## NbH (space group Cccm)
PBEsol+DMFT results
largest long-lived d-shell local moment in the paramagnetic state: 0.050 μ_B
maximum equal-time d-shell moment: 1.700 μ_B
quasiparticle mass renormalisation: 1.096

## Rh2CuIn3 (space group Cmmm)
PBEsol+DMFT results
largest long-lived d-shell local moment in the paramagnetic state: 0.068 μ_B
maximum equal-time d-shell moment: 1.121 μ_B
quasiparticle mass renormalisation: 1.089

## Cr4N (space group Cmmm)
PBEsol+DMFT results
largest long-lived d-shell local moment in the paramagnetic state: 0.505 μ_B
maximum equal-time d-shell moment: 2.125 μ_B
quasiparticle mass renormalisation: 1.513

## RuSrBa2O6 (space group I4/m), (001) in-plane biaxial strain of -0.5%
PBEsol+DMFT results
remark: not the ground state
largest long-lived d-shell local moment in the paramagnetic state: 1.380 μ_B
maximum equal-time d-shell moment: 2.067 μ_B
quasiparticle mass renormalisation: 2.200

## Au2Ti (space group I4/mmm), uniaxial strain ε = +1.6% along [100]
PBEsol+DMFT results
largest long-lived d-shell local moment in the paramagnetic state: 0.416 μ_B
maximum equal-time d-shell moment: 1.686 μ_B
quasiparticle mass renormalisation: 1.491

## Ni3Co (space group R-3m), (0001) in-plane biaxial strain of +0.8%
PBEsol+DMFT results
largest long-lived d-shell local moment in the paramagnetic state: 1.029 μ_B
maximum equal-time d-shell moment: 1.688 μ_B
quasiparticle mass renormalisation: 2.392

## SnRuGe (space group F-43m)
PBEsol+DMFT results
largest long-lived d-shell local moment in the paramagnetic state: 0.129 μ_B
maximum equal-time d-shell moment: 1.409 μ_B
quasiparticle mass renormalisation: 1.125

## FeLiO2 (space group P2/c)
PBEsol+DMFT results
largest long-lived d-shell local moment in the paramagnetic state: 4.678 μ_B
maximum equal-time d-shell moment: 4.707 μ_B

## PtRu (space group P4/nmm)
PBEsol+DMFT results
largest long-lived d-shell local moment in the paramagnetic state: 0.117 μ_B
maximum equal-time d-shell moment: 1.596 μ_B
quasiparticle mass renormalisation: 1.130

## Sc2ZrTiCu8 (space group I4/mmm)
PBEsol+DMFT results
largest long-lived d-shell local moment in the paramagnetic state: 0.564 μ_B
maximum equal-time d-shell moment: 1.712 μ_B
quasiparticle mass renormalisation: 1.349

## PtMnF6 (space group R-3), uniaxial strain ε = +3% along [11-20]
PBEsol+DMFT results
largest long-lived d-shell local moment in the paramagnetic state: 4.879 μ_B
maximum equal-time d-shell moment: 4.892 μ_B

## Ni7Pt (space group Fm-3m)
PBEsol+DMFT results
largest long-lived d-shell local moment in the paramagnetic state: 0.477 μ_B
maximum equal-time d-shell moment: 1.047 μ_B
quasiparticle mass renormalisation: 2.311

## Co5Fe4 (space group I4/mmm)
PBEsol+DMFT results
largest long-lived d-shell local moment in the paramagnetic state: 1.561 μ_B
maximum equal-time d-shell moment: 2.288 μ_B
quasiparticle mass renormalisation: 2.793

## VSTe (space group P3m1)
PBEsol+DMFT results
largest long-lived d-shell local moment in the paramagnetic state: 1.122 μ_B
maximum equal-time d-shell moment: 2.105 μ_B
quasiparticle mass renormalisation: 2.146

## Co2Nb (space group Immm)
PBEsol+DMFT results
largest long-lived d-shell local moment in the paramagnetic state: 0.435 μ_B
maximum equal-time d-shell moment: 1.730 μ_B
quasiparticle mass renormalisation: 1.707

## SrNiC (space group P42/mmc)
PBEsol+DMFT results
largest long-lived d-shell local moment in the paramagnetic state: 0.074 μ_B
maximum equal-time d-shell moment: 1.042 μ_B
quasiparticle mass renormalisation: 1.167

## Ga2Mn2Ge (space group P-3m1)
PBEsol+DMFT results
largest long-lived d-shell local moment in the paramagnetic state: 2.072 μ_B
maximum equal-time d-shell moment: 2.705 μ_B

## Pd5Co (space group P-62m), (10-10) in-plane biaxial strain of +0.75%
PBEsol+DMFT results
largest long-lived d-shell local moment in the paramagnetic state: 1.942 μ_B
maximum equal-time d-shell moment: 2.058 μ_B

## beta-MnB, (100) in-plane biaxial strain of -2%
PBEsol+DMFT results
largest long-lived d-shell local moment in the paramagnetic state: 1.107 μ_B
maximum equal-time d-shell moment: 2.179 μ_B
quasiparticle mass renormalisation: 2.587

## PdZr2P3 (space group P-4m2)
PBEsol+DMFT results
largest long-lived d-shell local moment in the paramagnetic state: 0.026 μ_B
maximum equal-time d-shell moment: 0.812 μ_B
quasiparticle mass renormalisation: 1.010

## MoGe2 (space group P6_222)
PBEsol+DMFT results
largest long-lived d-shell local moment in the paramagnetic state: 0.000 μ_B
maximum equal-time d-shell moment: 1.727 μ_B
quasiparticle mass renormalisation: 1.075

## NbTa2HfC4 (space group P4/mmm)
PBEsol+DMFT results
largest long-lived d-shell local moment in the paramagnetic state: 0.070 μ_B
maximum equal-time d-shell moment: 1.655 μ_B
quasiparticle mass renormalisation: 1.021

## hexagonal close-packed Ti, (10-10) in-plane biaxial strain of +1.5%
PBEsol+DMFT results
largest long-lived d-shell local moment in the paramagnetic state: 0.126 μ_B
maximum equal-time d-shell moment: 1.679 μ_B
quasiparticle mass renormalisation: 1.214

## Al4NiSi (space group P4/mmm)
PBEsol+DMFT results
largest long-lived d-shell local moment in the paramagnetic state: 0.022 μ_B
maximum equal-time d-shell moment: 0.949 μ_B
quasiparticle mass renormalisation: 1.026

## RuOsSb4 (space group P2/m)
PBEsol+DMFT results
largest long-lived d-shell local moment in the paramagnetic state: 0.000 μ_B
maximum equal-time d-shell moment: 1.402 μ_B

## SnPdLa (space group P-62m), uniaxial strain ε = +1.5% along [11-20]
PBEsol+DMFT results
largest long-lived d-shell local moment in the paramagnetic state: 0.016 μ_B
maximum equal-time d-shell moment: 0.740 μ_B
quasiparticle mass renormalisation: 1.006

## WMoSi2C4 (space group P3m1)
PBEsol+DMFT results
largest long-lived d-shell local moment in the paramagnetic state: 0.165 μ_B
maximum equal-time d-shell moment: 1.748 μ_B
quasiparticle mass renormalisation: 1.077

## ZrNiF6 (space group Fm-3m)
PBEsol+DMFT results
largest long-lived d-shell local moment in the paramagnetic state: 1.932 μ_B
maximum equal-time d-shell moment: 1.950 μ_B

## MnP-type VS
PBEsol+DMFT results
largest long-lived d-shell local moment in the paramagnetic state: 0.389 μ_B
maximum equal-time d-shell moment: 1.882 μ_B
quasiparticle mass renormalisation: 1.479

## AgCo2Zr2 (space group Immm), (001) in-plane biaxial strain of +1.5%
PBEsol+DMFT results
largest long-lived d-shell local moment in the paramagnetic state: 0.249 μ_B
maximum equal-time d-shell moment: 1.456 μ_B
quasiparticle mass renormalisation: 1.316

## CoPdO2 delafossite, uniaxial strain ε = -0.75% along [1-100]
PBEsol+DMFT results
largest long-lived d-shell local moment in the paramagnetic state: 0.095 μ_B
maximum equal-time d-shell moment: 1.032 μ_B
quasiparticle mass renormalisation: 1.244

## WMoN (space group P4/nmm)
PBEsol+DMFT results
largest long-lived d-shell local moment in the paramagnetic state: 0.028 μ_B
maximum equal-time d-shell moment: 1.708 μ_B
quasiparticle mass renormalisation: 1.043